Computed values

Calculations on CaZrSiGeO7 (space group P1) (-2.4% biaxial strain in the (001) plane) with WC yield a theoretical smallest direct gap of 4.721 eV.
With DFT-HSE06, we obtain for CuAuInAlTe4 (space group I-4) (-1.6% biaxial strain in the (110) plane) a theoretical smallest direct gap of 0.743 eV, an energy relative to the unstrained cell of 4.541 meV/atom and a mean in-plane stress, positive in tension of -1.514 GPa.
Calculations on Ti2SSeTe2 (space group R3m) with GAM (remark: doubtful: the gap is so narrow that the bands may be crossed or inverted) yield a theoretical smallest direct gap of 0.472 eV.
With RS-DDH, we obtain for magnesium metasilicate perovskite a theoretical smallest direct gap of 9.293 eV. When MgSiO3 (enstatite, Pbca) is measured, the band gap is 8.8 eV (300 K, normal-incidence specular reflectance).
With optPBE-vdW, we obtain for AsNO2F6 (space group C2/m) (at 1 GPa) a theoretical smallest direct gap of 3.431 eV.
With GW (G₀W₀@HSE06), we obtain for CsNa2TaSe3O (space group Cm) (at 1 GPa) a theoretical smallest direct gap of 4.690 eV.
With DFT-HSE06, we obtain for YSc2InN4 (space group Cm) a theoretical smallest direct gap of 2.426 eV.
With GW (G₀W₀@PBEsol), we obtain for SrSc2TiO6 (space group P4/mmm) a theoretical smallest direct gap of 0.995 eV.
With DFT-HSE06, we obtain for Y6ScGaN8 (space group P2/m) a theoretical smallest direct gap of 1.321 eV.
Calculations on rubidium oxide (Rb2O) (space group Fm-3m) (on the lattice of K2O) with DFT-HSE06 yield a theoretical smallest direct gap of 4.049 eV, a shear modulus (Hill average) of 16.82 GPa, a Young's modulus (Hill average) of 45.79 GPa, an elastic constant C11 of 104.5 GPa, an elastic constant C12 of 30.37 GPa and an elastic constant C44 of 9.27 GPa.
With DFT-HSE06, we obtain for BaMgPH (space group P4/nmm) (on the lattice of BaMgAsH) a theoretical smallest direct gap of 2.327 eV, a shear modulus (Hill average) of 24.31 GPa, a Young's modulus (Hill average) of 59.03 GPa, an elastic constant C11 of 88.84 GPa, an elastic constant C12 of 5.59 GPa and an elastic constant C13 of 20.63 GPa.
Calculations on In4Ga2Se5S (space group P3m1) (at 6 GPa) with vdW-DF yield a theoretical smallest direct gap of 0.753 eV.